DFT results

harmonic transition-state theory on rev-vdW-DF2 gives loss of one H atom from adsorbed CH₃NHCH₂CH₂N(CH₃)CH₃ to the surface, forming CH₃N(CH₃)CH₂CH₂NCH₃* and H*, on Al-terminated Ni₂Al₃(10-11) (remark: this method missed its lab check on barriers) a log₁₀ of the forward rate constant kf (s⁻¹) at 200 °C of 8.0, a log₁₀ of the forward rate constant kf (s⁻¹) at 300 °C of 8.9, a log₁₀ of the forward rate constant kf (s⁻¹) at 400 °C of 9.6, a lg(k_rev/s⁻¹) at 300 °C, site-normalised, unit coverages of 0.7 and a log10 γ at 300 °C, γ = reaction probability per gas-surface collision of 0.0.
harmonic transition-state theory on optB88-vdW//rev-vdW-DF2 predicts that the reaction Co(acac)2* → Co(CH3C(O)CHC(CH2)O)(acac)* + H* on Si-terminated CoSi2(111) precovered with 8.1 H per nm² (1.49 nm² cell, acac: acetylacetonate) (remark: the same calculation in rev-vdW-DF2 missed its lab check on clean surfaces' barriers; the layer has a lower arrangement that the search missed; may be too fast, as any rise to the separated fragments isn't counted) has a log₁₀ of the forward rate constant kf (s⁻¹) at 200 °C of 9.3, a log₁₀ of the forward rate constant kf (s⁻¹) at 300 °C of 10.2, a log₁₀ of the forward rate constant kf (s⁻¹) at 400 °C of 10.8 and a decadic logarithm of the reactive sticking coefficient at 300 °C in the absence of blocking by the layer of 0.0.